Simulation summary

monoclinic Na₂ThSnTe₄ in P2/m; r²SCAN+rVV10; Bader partial charge averaged over Na sites 0.85 e; Bader partial charge averaged over Th sites 2.04 e; Bader partial charge averaged over Sn sites 0.77 e; Bader partial charge averaged over Te sites -1.13 e
tetragonal LaPtAl₂Ge in I4mm; r2SCAN; Bader partial charge averaged over La sites 1.52 e; Bader partial charge averaged over Pt sites -3.28 e; Bader partial charge averaged over Al sites 1.65 e; Bader partial charge averaged over Ge sites -1.54 e
orthorhombic SrCa₅Pd₆ in Immm; r2SCAN; Bader partial charge averaged over Sr sites 1.28 e; Bader partial charge averaged over Ca sites 1.34 e; Bader partial charge averaged over Pd sites -1.33 e
orthorhombic ordered Mg₂.₅Zn₀.₅Au in Pbam; r2SCAN; Bader partial charge averaged over Mg sites 1.52 e; Bader partial charge averaged over Au sites -2.77 e; Bader partial charge averaged over Zn sites -2.06 e
tetragonal Mg₄Au₃Zn in P4/mmm; r2SCAN; Bader partial charge averaged over Mg sites 1.60 e; Bader partial charge averaged over Au sites -1.72 e; Bader partial charge averaged over Zn sites -1.26 e
CsCu2Br3 in Cmcm; r²SCAN+rVV10; Bader partial charge averaged over Cs sites 0.85 e; Bader partial charge averaged over Cu sites 0.49 e; Bader partial charge averaged over Br sites -0.61 e
orthorhombic Y₄CuS₂ in Cmcm; r2SCAN; Bader partial charge averaged over Y sites 1.46 e; Bader partial charge averaged over Cu sites -2.35 e; Bader partial charge averaged over S sites -1.75 e
rhombohedral MnGe(SO₄)₃ in R3c; r²SCAN+U; Bader partial charge averaged over Mn sites 1.67 e; Bader partial charge averaged over Ge sites 2.69 e; Bader partial charge averaged over S sites 4.11 e; Bader partial charge averaged over O sites -1.39 e
hexagonal Sc₄AlC₂S in P6̄m2; r2SCAN; Bader partial charge averaged over Sc sites 1.70 e; Bader partial charge averaged over Al sites -1.04 e; Bader partial charge averaged over C sites -2.20 e; Bader partial charge averaged over S sites -1.38 e
cubic Cs₂TlYbF₆ in Fm3̄m; r2SCAN; Bader partial charge averaged over Cs sites 0.92 e; Bader partial charge averaged over Tl sites 0.88 e; Bader partial charge averaged over Yb sites 2.28 e; Bader partial charge averaged over F sites -0.83 e
cubic Ca₆HfO₈ in Fm3̄m; r2SCAN; Bader partial charge averaged over Ca sites 1.55 e; Bader partial charge averaged over Hf sites 2.60 e; Bader partial charge averaged over O sites -1.48 e
monoclinic Ti₂Ta₆V in C2/m; r2SCAN; Bader partial charge averaged over Ti sites 1.01 e; Bader partial charge averaged over Ta sites -0.39 e; Bader partial charge averaged over V sites 0.32 e
YPd4In3 in P4/mmm; r2SCAN; Bader partial charge averaged over Y sites 1.75 e; Bader partial charge averaged over Pd sites -0.78 e; Bader partial charge averaged over In sites 0.46 e
monoclinic C₂H₃CuN₄ in P2₁/c; r²SCAN+rVV10; Bader partial charge averaged over Cu sites 0.67 e; Bader partial charge averaged over C sites 1.31 e; Bader partial charge averaged over N sites -1.06 e; Bader partial charge averaged over H sites 0.32 e
monoclinic BaYBSe₄ in P2₁/m; r²SCAN+rVV10; Bader partial charge averaged over Ba sites 1.48 e; Bader partial charge averaged over Y sites 1.97 e; Bader partial charge averaged over B sites 0.83 e; Bader partial charge averaged over Se sites -1.07 e
trigonal Ba₃LaNb₂O₉ in P3̄m1; r2SCAN; Bader partial charge averaged over Ba sites 1.58 e; Bader partial charge averaged over La sites 2.05 e; Bader partial charge averaged over Nb sites 2.68 e; Bader partial charge averaged over O sites -1.35 e
cubic InSnF₆ in Fm3̄m; r2SCAN; Bader partial charge averaged over In sites 2.14 e; Bader partial charge averaged over Sn sites 2.45 e; Bader partial charge averaged over F sites -0.77 e
orthorhombic Ni₂IrSi in Fmmm; r2SCAN; Bader partial charge averaged over Ni sites 0.02 e; Bader partial charge averaged over Ir sites -1.04 e; Bader partial charge averaged over Si sites 1.00 e
orthorhombic BaCu₅Ga₂ in Immm; r2SCAN; Bader partial charge averaged over Ba sites 1.20 e; Bader partial charge averaged over Cu sites -0.21 e; Bader partial charge averaged over Ga sites -0.07 e
Na4U3TiN8 in C2; r2SCAN; Bader partial charge averaged over Na sites 0.84 e; Bader partial charge averaged over U sites 2.39 e; Bader partial charge averaged over Ti sites 2.04 e; Bader partial charge averaged over N sites -1.57 e
monoclinic Fe₂Rh₃Pt₄ in C2/m; r2SCAN; Bader partial charge averaged over Fe sites 0.91 e; Bader partial charge averaged over Rh sites -0.02 e; Bader partial charge averaged over Pt sites -0.44 e
monoclinic C₆H₁₈N₂O₁₀Te₂V₂ in P2₁/c; r²SCAN+U+rVV10; Bader partial charge averaged over N sites -1.09 e; Bader partial charge averaged over H sites 0.13 e; Bader partial charge averaged over V sites 2.26 e; Bader partial charge averaged over C sites 0.25 e; Bader partial charge averaged over O sites -1.11 e; Bader partial charge averaged over Te sites 2.44 e
monoclinic LaOsN₃ in P2₁/c; r2SCAN; Bader partial charge averaged over La sites 2.04 e; Bader partial charge averaged over Os sites 1.62 e; Bader partial charge averaged over N sites -1.22 e
monoclinic Y₂Fe₂C₃ in C2/m; r2SCAN; Bader partial charge averaged over Y sites 1.75 e; Bader partial charge averaged over Fe sites 0.61 e; Bader partial charge averaged over C sites -1.57 e